Computed values

compound; space group; case; theory; distance from the S atom to its nearest neighbour, O (charge +6) [Å]; displacement of the S atom from the lattice site (charge +6) [Å]; distance from the S atom to its nearest neighbour, O (charge +2) [Å]; displacement of the S atom from the lattice site (charge +2) [Å]; distance from the S atom to its nearest neighbour, La (charge 0) [Å]; displacement of the S atom from the lattice site (charge 0) [Å]
cubic La2O3; #206; S substitutional on O (SO); r²SCAN; 1.53; 2.61; 1.71; 1.80; 2.68; 0.47